{"formula": "Mn2AlO2F3", "sg": "P-1, no. 2", "xc": "r2SCAN+U", "ρ_calc [g/cc]": 3.92, "formation energy with respect to competing phases [meV atom⁻¹]": 49}